{"formula": "rhombohedral LiCrSe2 (11-20)", "sg": "R-3m, #166", "case": "7.3 Å film", "xc": "HSE06", "computed electronic band gap [eV]": 0.94}
{"formula": "CaIn2Ir4Sn4", "sg": "I-42m", "case": "(001) surface, 4.8 Å film", "xc": "r²SCAN+SOC", "remark": "doubtful: it includes the strain energy of another functional's geometry", "E_surf [J/m2]": 1.42}
{"formula": "NiAs-type AuSn", "case": "point defect Mo_Sn, 1 in 16", "xc": "r²SCAN", "average DOS within approximately ±0.4 eV of the Fermi level [states/eV per atom]": 0.361, "spin polarisation near the Fermi level [%]": 7.94, "total magnetic moment per cell [Bohr magnetons]": 3.941, "maximum site-projected spin moment [Bohr magnetons]": 3.059}
{"formula": "hexagonal Sc2TeS", "sg": "P6_3/mmc, #194", "xc": "HSE06", "average DOS within approximately ±0.4 eV of the Fermi level [states/eV per atom]": 0.306}
{"formula": "tetragonal AgIn2PSe2", "sg": "I-4m2, #119", "xc": "PBEsol", "volume per atom [Å3/atom]": 26.7}
{"formula": "rhombohedral AgCu2Al4 (10-11)", "sg": "R-3m, #166", "case": "12.0 Å film", "xc": "r²SCAN", "electron work function [eV]": 4.29}
{"formula": "tetragonal TaNi3Al2", "sg": "P4/mmm, #123", "xc": "r²SCAN", "remark": "doubtful: the average over energy may be far from the value at the Fermi level itself, and can even change the other way", "average DOS within approximately ±0.4 eV of the Fermi level [states/eV per atom]": 0.635}
{"formula": "Ti4Fe5Al", "sg": "P4/mmm", "case": "(110) surface, 4.1 Å film", "xc": "PBEsol", "remark": "doubtful", "E_surf [J/m2]": 2.56}
{"formula": "rhombohedral CaB2GeO6", "sg": "R-3, #148", "case": "point defect In_Ge, 1 in 4", "xc": "r²SCAN+rVV10", "computed maximum bandgap in the neighbourhood of the Fermi energy [eV]": 5.121, "computed energy gap between occupied and unoccupied states [eV]": 0.000}
{"formula": "tetragonal Co2AgCu (100)", "sg": "I4/mmm, #139", "case": "5.3 Å film", "xc": "PBEsol", "electron work function [eV]": 4.62}
{"formula": "orthorhombic Sr3Al2Si2 (010)", "sg": "Immm, #71", "case": "7.1 Å film", "xc": "HSEsol", "computed electronic band gap [eV]": 0.00}
{"formula": "monoclinic Fe4As4Sb3P", "sg": "Cm, #8", "xc": "PET-OMat-S (machine-learned potential)", "bulk modulus [GPa]": 115}
{"formula": "tetragonal Mg2Cd3Se5", "sg": "I-4m2, #119", "case": "point defect Bi_Se (site 1 of 3), 1 in 25", "xc": "LDA", "remark": "doubtful: it includes the strain energy of another functional's geometry", "substitution energy E_sub [eV]": 2.70}
{"formula": "orthorhombic Si3C (001)", "sg": "Cmcm, #63", "case": "10.0 Å film", "xc": "MS-PBEl", "remark": "doubtful: it includes the strain energy of another functional's geometry", "E_surf [J/m2]": 1.52}
{"formula": "cubic V3Cr5", "sg": "Im-3m, #229", "xc": "MACE-MPA-0 (machine-learned potential)", "VRH shear modulus G [GPa]": 98.82, "VRH-averaged elastic modulus E [GPa]": 260.9, "elastic stiffness constant C11 [GPa]": 457.9, "elastic stiffness constant C12 [GPa]": 133.1, "elastic stiffness constant C44 [GPa]": 70.02, "max. Γ phonon freq. (computed cell) [1/cm]": 335.2}
{"formula": "LiSr2Fe2N3", "sg": "C2/c", "case": "neutral N vacancy (3-fold site), 32-atom cell, from the pure elements", "xc": "r²SCAN", "remark": "doubtful: it includes the strain energy of another functional's geometry", "defect formation energy [eV]": 3.11}